BaFePuO6 in No. 163 / r²SCAN+U / magnitude of ms(Fe) with SOC: 3.96 μ_B / magnitude of ms(Pu) with SOC: 1.17 μ_B / total spin moment (SOC included): 5.96 μB per formula unit